We ran HSE06 hybrid DFT on BeZnSe2 (Cm) and found that its shortest bond length from Be to its first coordination sphere is 2.219 angstrom and its longest center-to-vertex distance in the Be coordination polyhedron is 2.280 angstrom.
When Be2 Hg1 Se3 Te1 Zn1 (Cm, monoclinic) is calculated with r2SCAN meta-GGA, the shortest bond length from Be to its first coordination sphere is 2.244 angstrom and the longest center-to-vertex distance in the Be coordination polyhedron is 2.513 angstrom.
When Be3 Cd5 S7 Te1 (Cm, monoclinic) is calculated with HSE06 hybrid DFT, the shortest bond length from Be to its first coordination sphere is 2.060 angstrom and the longest center-to-vertex distance in the Be coordination polyhedron is 2.393 angstrom.